the gas-phase ion-pair formation e⁻ + Si(NMe2)(OMe)3 → Si(OMe)3⁺ + NMe2⁻ + e⁻ | PBE0-D3(BJ)//ωB97X-D3(BJ) (remark: not checked against measurements) | thermochemical threshold energy at 0 K 9.93 eV
HNEtMe adsorbed on bare Ru(0001), coverage 0.99 per nm², intact | vdW-DF2 | shortest bond from adsorbate N to surface Ru 2.38 Å
gas-phase dissociation Htriaz⁺ (rearranged) → (CH3)2CHNHNNC(CH3)2⁺ + H, parent molecule: 1,3-diisopropyltriazene | ωB97M-V//ωB97X-D3(BJ) (remark: not checked against measurements; the ion is at best metastable) | dissociation energy at 0 K 1.86 eV
vtms adsorbed on Al-terminated θ-CuAl2(001), vtms: vinyltrimethylsilane, SiC5H12 | detailed balance with unit sticking on rev-vdW-DF2 (remark: this method missed its lab check on binding energies) | log10 of the desorption rate constant in s⁻¹ (200 °C) 2.8 | log10 of the desorption rate constant in s⁻¹ (300 °C) 5.5 | log10 of the desorption rate constant in s⁻¹ (400 °C) 7.3
a-InGaZnO4 (low density, 4.75 g/cc), Ga atom (bonded to 4 O; 3.92 Å from the defect) at an O vacancy (charge 0; the missing O was bonded to 1 Ga and 2 Zn; nearest metals Ga at 1.5 Å, Zn at 1.7 Å, Zn at 2.8 Å, In at 3.1 Å and Ga at 3.6 Å) | DFT-r2SCAN (remark: not checked against measurements; a learned potential made the glass; with the core hole its sign may differ) | initial-state Ga 1s binding-energy shift (relative to its element's mean in the defect-free film) 0.12 eV | initial-state Ga 1s binding-energy shift (relative to the same atom without the defect) -0.10 eV
indium gallium oxide (amorphous, 1 In per 1 Ga), O atom (bonded to 3 Ga; 2.88 Å from the defect) at an O vacancy (charge 0; the missing O was bonded to 1 In and 2 Ga; nearest metals Ga at 1.7 Å, Ga at 1.7 Å, In at 2.5 Å, In at 2.9 Å and Ga at 3.2 Å) | DFT-r2SCAN (remark: not checked against measurements; a learned potential made the glass; with the core hole its sign may differ) | initial-state O 1s binding-energy shift (relative to its element's mean in the defect-free film) -0.62 eV | initial-state O 1s binding-energy shift (relative to the same atom without the defect) -0.04 eV
SiBr3Cl adsorbate on a Mo/Si-terminated (110) slab of tetragonal MoSi2 | detailed balance with unit sticking on RPBE//rev-vdW-DF2 (remark: the same calculation in rev-vdW-DF2 missed its lab check on binding energies) | log10 of the desorption rate constant in s⁻¹ (200 °C) 7.6 | log10 of the desorption rate constant in s⁻¹ (300 °C) 9.1 | log10 of the desorption rate constant in s⁻¹ (400 °C) 10.2
interstitial O in amorphous In-Ga-Zn oxide (In:Ga:Zn = 1:2:1), at a site where it rests at charge 0 as a peroxide ion, with O bonded to Zn at 2.03 Å, In at 2.17 Å, and O bonded to In at 2.18 Å, In at 2.25 Å, In at 2.52 Å | DD-PBE0 (remark: a learned potential made the glass; not checked against measurements, and a related check on crystals missed; a single hole may be bound too weakly; one site in one model) | effective correlation energy U -0.43 eV